Calculated properties

ScInAl$_{2}$O$_{6}$ (R3, rhombohedral), (11-20) biaxial strain, ε = -2% by RPBE → strain energy 8.053 meV atom⁻¹, mean in-plane stress (negative in compression) -6.238 GPa
In3GaSe3S (P3m1), +1% biaxial strain in the (0001) plane by PET-MAD-S 1.6+D3(BJ) (machine-learned potential) → strain energy 1.571 meV atom⁻¹, mean in-plane stress (negative in compression) 0.902 GPa
LaIrSi3 (I4mm), -3% biaxial strain in the (001) plane by PET-OMat-S (machine-learned potential) → strain energy 22.95 meV atom⁻¹, mean in-plane stress (negative in compression) -7.092 GPa
SnTe2 (Fd-3m), +3% biaxial strain in the (001) plane, other dimensions held by DFT-r2SCAN (remark: doubtful: it includes the strain energy of another functional's geometry) → strain energy -42.06 meV atom⁻¹